With r²SCAN+rVV10, we obtain for GaS on MoTeSe a binding energy of 14.7 meV/Å², a spacing of 3.51 Å and an interface dipole of -0.0640 eV.
With r²SCAN+rVV10, we obtain for the ZrSSe/MoSTe vdW heterojunction (remark: unreliable, as it has next to no gap) a binding energy of 16.5 meV/Å², a spacing of 3.68 Å and an interface dipole of 0.570 eV.
With r²SCAN+rVV10, we obtain for SnSb2Te4 on SnSe2 (remark: unreliable, as it has next to no gap) a binding energy of 14.0 meV/Å², a spacing of 3.51 Å and an interface dipole of -0.189 eV.
Calculations on the MoSeS/Bi₂Te₃ vdW heterojunction with r²SCAN+rVV10 yield a binding energy of 15.4 meV/Å², a spacing of 3.48 Å and an interface dipole of 0.0972 eV.
Calculations on the PtTeSe/MoSe₂ vdW heterojunction with r²SCAN+rVV10 yield a binding energy of 16.3 meV/Å², a spacing of 3.46 Å and an interface dipole of 0.124 eV.
Calculations on the CF/CdPSe₃ vdW heterojunction with r²SCAN+rVV10 yield a binding energy of 12.3 meV/Å², a spacing of 3.14 Å and an interface dipole of -0.0523 eV.
With r²SCAN+rVV10, we obtain for the CdI₂/MgPSe₃ vdW heterojunction a binding energy of 10.3 meV/Å², a spacing of 3.71 Å and an interface dipole of -0.0153 eV.
With r²SCAN+rVV10, we obtain for SnO on GaGeTe a binding energy of 10.8 meV/Å², a spacing of 3.98 Å and an interface dipole of 0.0186 eV.
With r²SCAN+rVV10, we obtain for the PtSe₂/HfNBr vdW heterojunction a binding energy of 13.6 meV/Å², a spacing of 3.54 Å and an interface dipole of 0.111 eV.
With r²SCAN+rVV10, we obtain for the CdPSe₃/Bi₂Te₃ vdW heterojunction a binding energy of 12.9 meV/Å², a spacing of 3.60 Å and an interface dipole of -0.0510 eV.
With r²SCAN+rVV10, we obtain for the PtO₂/SnS vdW heterojunction a binding energy of 22.2 meV/Å², a spacing of 2.81 Å and an interface dipole of 0.882 eV.
Calculations on the Mo₀.₂₅W₀.₇₅Te₂/PtSeTe vdW heterojunction with r²SCAN+rVV10 yield a binding energy of 15.7 meV/Å², a spacing of 3.89 Å and an interface dipole of -0.0797 eV.